Calculated properties

OH on amorphous HfO2 with fluorine at 6.7 per nm² (non-dissociative adsorption, θ = 0.84 nm⁻²) was studied in r2SCAN+rVV10 (remark: one small patch, and a learned potential made the glass; the surface is metastable, as it has a lower form; a bond of the surface opens), where its net atoms-in-molecules (Bader) charge on the adsorbate equals -0.69 e, its adsorption-induced change in vacuum level, ΔE_vac equals 0.46 eV and its absolute Hirshfeld spin moment of the adsorbate equals 0.00 Bohr magnetons.
Within r2SCAN+rVV10, H2O on the fully Ge–Cl terminated Ge(111) surface (non-dissociative adsorption, θ = 0.80 nm⁻²) is found to have a net atoms-in-molecules (Bader) charge on the adsorbate of -0.01 e and an adsorption-induced change in vacuum level, ΔE_vac of 0.14 eV.
Within r2SCAN+rVV10, H2O on an otherwise clean W(110) surface (non-dissociative adsorption, θ = 0.88 nm⁻²) is found to have a net atoms-in-molecules (Bader) charge on the adsorbate of 0.01 e and a Δφ upon adsorption of -0.57 eV.
adsorbed SiHI on Si-terminated C54-TiSi2(111) was studied in rev-vdW-DF2, where its net QTAIM charge on the adsorbate equals -0.21 e, its ΔWF on adsorption, 1.36 nm² per adsorbate equals 0.14 eV and its highest harmonic wavenumber of the adsorbate equals 2096 cm⁻¹.
Within r2SCAN+rVV10, tBuNH2 adsorbed on α-cristobalite SiO2(101) with 2.4 OSiMe3 and 2.4 OH per nm² (coverage 0.61 per nm², intact) (remark: distant slab atoms move, so it may depend on the cell's size; one of several forms of this termination) is found to have a net atoms-in-molecules (Bader) charge on the adsorbate of 0.08 e and an adsorption-induced change in vacuum level, ΔE_vac of -0.19 eV.
atomic N adsorbed on Mo(110) precovered with 12.5 NH per nm² (1.12 nm² cell) was studied in rev-vdW-DF2, where its net QTAIM charge on the adsorbate equals -1.43 e, its work function shift upon adsorption equals -0.01 eV and its highest harmonic wavenumber of the adsorbate equals 725 cm⁻¹.
Within rev-vdW-DF2, IrH(PF3)4(ads) on CO-precovered Ir(111) with a CO areal density of 5.6 × 10^14 cm⁻² (slab cell with a surface area of 1.61 nm²) (remark: an adsorbed state may be short-lived) is found to have a net QTAIM charge on the adsorbate of -0.03 e, a work function shift upon adsorption of -0.20 eV and a highest harmonic wavenumber of the adsorbate of 2075 cm⁻¹.
COS adsorbed on hydroxylated monoclinic ZrO2(-111), with 4.5 bridging OH per nm² (coverage 0.75 per nm², intact) was studied in r2SCAN+rVV10 (remark: a bond of the surface opens), where its net atoms-in-molecules (Bader) charge on the adsorbate equals -0.16 e and its adsorption-induced change in vacuum level, ΔE_vac equals 0.50 eV.
SiF2 adsorbed on the hydroxylated anatase TiO2 (001) surface (4.7 terminal OH nm⁻²) (non-dissociative adsorption, θ = 0.78 nm⁻²) was studied in r2SCAN+rVV10 (remark: the gap nearly closes, so it's sensitive to the cell and method; the real surface's reconstruction is left out; a bond of the surface opens), where its net atoms-in-molecules (Bader) charge on the adsorbate equals 1.63 e and its adsorption-induced change in vacuum level, ΔE_vac equals -0.41 eV.
CH4 adsorbed on bare NiAl(110) (coverage 1.08 per nm², intact) was studied in r2SCAN+rVV10, where its net atoms-in-molecules (Bader) charge on the adsorbate equals -0.02 e and its Δφ upon adsorption equals -0.08 eV.
GeCl4 on NH-terminated TiN(111), with 1 ML NH in the next-layer N sites (non-dissociative adsorption, θ = 1.08 nm⁻²) was studied in r2SCAN+rVV10 (remark: an idealized termination; at best metastable, as a reacted form is lower in r2SCAN+rVV10), where its net atoms-in-molecules (Bader) charge on the adsorbate equals -0.45 e and its Δφ upon adsorption equals 1.90 eV.
Within r2SCAN+rVV10, SiH(NMe2)3 adsorbed on 4H-SiC(0001), with one OH on each top Si atom (non-dissociative adsorption, θ = 1.02 nm⁻²) (remark: an idealized termination) is found to have a net atoms-in-molecules (Bader) charge on the adsorbate of 0.02 e and an adsorption-induced change in vacuum level, ΔE_vac of 0.07 eV.
Within rev-vdW-DF2, HCO adsorbed on Rh(111) precovered with 7.9 O per nm² (1.01 nm² cell) (remark: the layer rearranges into a higher form than its reference, and a lower one may exist; the search may have missed a lower arrangement of the layer) is found to have a net QTAIM charge on the adsorbate of -0.13 e, a work function shift upon adsorption of -0.34 eV and a highest harmonic wavenumber of the adsorbate of 2876 cm⁻¹.
Within rev-vdW-DF2, CH2C(O)CHC(O)CHO_ads on copper (111) (remark: some starts fell apart, so it may be short-lived) is found to have a net QTAIM charge on the adsorbate of -1.40 e, a ΔWF on adsorption, 0.9 nm² per adsorbate of -0.31 eV and a highest harmonic wavenumber of the adsorbate of 3092 cm⁻¹.
GaN(0001) with OH on three of every four top Ga atoms and H2O on the fourth, with adsorbed SiH4 (non-dissociative adsorption, θ = 0.95 nm⁻²) was studied in r2SCAN+rVV10 (remark: the slab has an unscreened polarization field; the surface is metastable, as it has a lower form; at best metastable, as a reacted form is lower in r2SCAN+rVV10), where its net atoms-in-molecules (Bader) charge on the adsorbate equals 0.01 e and its adsorption-induced change in vacuum level, ΔE_vac equals 0.07 eV.
Within r2SCAN+rVV10, aniline adsorbed on Ru(0001), with a quarter layer of O in hcp hollows (2×2) (non-dissociative adsorption, θ = 0.99 nm⁻²) is found to have a net atoms-in-molecules (Bader) charge on the adsorbate of 0.17 e and a Δφ upon adsorption of -0.92 eV.
Within rev-vdW-DF2, NiF on the Si-terminated (111) surface of NiSi2 is found to have a net QTAIM charge on the adsorbate of -0.54 e, a ΔWF on adsorption, 1.15 nm² per adsorbate of 0.86 eV and a highest harmonic wavenumber of the adsorbate of 537 cm⁻¹.
Zr(NMe2)4 adsorbed on Si(111), with one H on each top Si atom (coverage 0.87 per nm², intact) was studied in r2SCAN+rVV10, where its net atoms-in-molecules (Bader) charge on the adsorbate equals 0.00 e and its adsorption-induced change in vacuum level, ΔE_vac equals -0.18 eV.
Within r2SCAN+rVV10, Zr(NEtMe)4 adsorbed on a free monolayer of WSe2 (non-dissociative adsorption, θ = 0.66 nm⁻²) is found to have a net atoms-in-molecules (Bader) charge on the adsorbate of 0.00 e and an adsorption-induced change in vacuum level, ΔE_vac of -0.17 eV.
Within r2SCAN+rVV10, H2O on (1×1)-H/Co(0001), H at fcc sites (non-dissociative adsorption, θ = 1.19 nm⁻²) is found to have a net atoms-in-molecules (Bader) charge on the adsorbate of 0.00 e, a Δφ upon adsorption of 0.06 eV and an absolute Hirshfeld spin moment of the adsorbate of 0.00 Bohr magnetons.
adsorbed NiF on Ni/Si-terminated NiSi(111) was studied in rev-vdW-DF2 (remark: a bond is so stretched that an adsorbate may be little more than its pieces; some starts fell apart, so it may be short-lived), where its net QTAIM charge on the adsorbate equals -0.99 e, its ΔWF on adsorption, 1.16 nm² per adsorbate equals 0.17 eV and its highest harmonic wavenumber of the adsorbate equals 502 cm⁻¹.
Ta(CH3OH)(CH3O)3N/ε-TaN(10-11) (N-terminated surface) was studied in rev-vdW-DF2, where its net QTAIM charge on the adsorbate equals -0.88 e, its ΔWF on adsorption, 1.96 nm² per adsorbate equals -0.64 eV and its highest harmonic wavenumber of the adsorbate equals 3072 cm⁻¹.
Within rev-vdW-DF2, NH2 adsorbed on Al-terminated γ-TiAl(110) is found to have a net QTAIM charge on the adsorbate of -0.90 e, a ΔWF on adsorption, 1.37 nm² per adsorbate of -0.33 eV and a highest harmonic wavenumber of the adsorbate of 3400 cm⁻¹.
Within rev-vdW-DF2, C2 on the Si-terminated (110) surface of Mo5Si3 is found to have a net QTAIM charge on the adsorbate of -1.75 e, a ΔWF on adsorption, 1.01 nm² per adsorbate of 0.04 eV and a highest harmonic wavenumber of the adsorbate of 1412 cm⁻¹.